First-principles data

MACE-MPA-0 (machine-learned potential) gives TaAu2 [I4/mmm] (remark: doubtful: the cell is unstable against strain in DFT) an elastic stiffness coefficient c11 of 214.7 GPa, an elastic stiffness coefficient c12 of 251.2 GPa, an elastic stiffness coefficient c13 of 188.0 GPa, an elastic stiffness coefficient c33 of 310.3 GPa and an elastic stiffness coefficient c44 of 67.20 GPa.

MN15-L gives CsLiCdSe2 [I-4m2] an electron band mass of 0.23 m₀.

LDA predicts that ZrRhPdAu [Pmmm] has a formation energy from the elements of -0.77 eV/atom.

GGA-PBEsol gives La2CaAl [P4/mmm] (remark: doubtful: it relaxed to a cell whose proportions differ from the given one's by over 8%) a formation energy from the elements of -0.11 eV/atom.

GGA-PBEsol predicts that Mg3Hg2ZnS6 [P3m1] has an atomic volume of 22.9 Å³/atom.

r2SCAN+D3(BJ) gives NbMoSe3Te [P3m1] (remark: without LO-TO splitting) a highest phonon wavenumber at q = 0 (without LO–TO splitting) of 310 1/cm.

r²SCAN predicts that ZrMo5 [Cmmm] has an atomic volume of 16.5 Å³/atom.

r2SCAN+SOC predicts that Ta2RuV2N5 [P3m1] has a calculated bandgap energy of 0.00 eV.

HISS predicts that SrRhGa [P4/nmm] (-1.5% biaxial strain in the (001) plane) has a density of states N(E) averaged over approximately EF ± 0.2 eV of 0.155 states/eV per atom, a strain energy Es of 5.079 meV atom⁻¹ and an average in-plane stress (σxx + σyy)/2 (tensile > 0) of -2.119 GPa.

r²SCAN predicts that NbWMo4 [Cmmm] has a lowest zone-centre optic mode frequency (negative when imaginary) of 158.4 1/cm.

HSE06 predicts that GdCuO2 [P63/mmc] (remark: without LO-TO splitting) has a highest phonon wavenumber at q = 0 (without LO–TO splitting) of 722 1/cm.

HSE06 gives Sn3NO4F3 [R3] (P = 2.5 GPa) a lowest zone-centre optic mode frequency (negative when imaginary) of 48.00 1/cm.